First-principles data

We ran r2SCAN on tetragonal Ca2SeH2 in I4/mmm, no. 139 (in the unit cell of Sr2SeH2) and found that its average nearest-neighbor distance is 2.603 Å and its average Ca-site bond length (4 nearest neighbors) is 2.415 Å.

When rhombohedral CsLi2BiBr6 in R-3, no. 148 is calculated with HSE06, the calculated smallest valence-to-conduction band gap at the same k-point is 4.307 eV.

We ran vdW-DF-cx on hexagonal TiWSe2Te2 in P-6m2, no. 187 (in the unit cell of NbWSe2Te2) and found that its mean density of states in a window of roughly ±0.2 eV centred on EF is 0.433 states/eV per atom.

We ran optB88-vdW on hexagonal SrAuAs in P63/mmc, no. 194 and found that its lowest ω_opt(Γ) (< 0 if imaginary) is 48.12 1/cm.

When tetragonal Ag2BrI in P42cm, no. 101 is calculated with r²SCAN+D3(BJ), the density is 5.636 g/cm3, the average nearest-neighbor distance is 2.545 Å, the cell parameter a is 4.281 Å, the lattice parameter c is 13.59 Å and the average Ag-site bond length (2 nearest neighbors) is 2.577 Å.

We ran r2SCAN on tetragonal Ba3Ga2O6 in I4/mmm, no. 139 and found that its formation energy from the elements is -2.54 eV per atom.

We ran HSE06 on monoclinic CuNiO2 in C2/m, no. 12 (remark: doubtful: it relaxed to a cell whose proportions differ from the given one's by over 8%) and found that its mean atomic volume is 10.4 Å³ per atom.

When tetragonal NbN (niobium(III) nitride) in I41md, no. 109 is calculated with PBEsol+DMFT, the largest screened d-shell local moment in the paramagnetic phase is 0.000 μB and the largest instantaneous d-shell magnetic moment is 1.572 μB.

We ran optB88-vdW on CaYPt4In2 in P-6m2 and found that its formation energy from the elements is -0.90 eV per atom.

When rhombohedral VSn2S3Se3 in R3, no. 146 ((0001)-plane biaxial strain: +1.2%) is calculated with rVV10, the mean atomic volume is 24.2 Å³ per atom.

We ran vdW-DF-cx on orthorhombic ZnSiPSb in I212121, no. 24 (remark: doubtful: it includes the strain energy of another functional's geometry) and found that its formation energy from the elements is -0.04 eV per atom.

We ran r2SCAN on orthorhombic B3N2P in C222, no. 21 (at a pressure of 1.5 GPa) and found that its mean atomic volume is 7.7 Å³ per atom.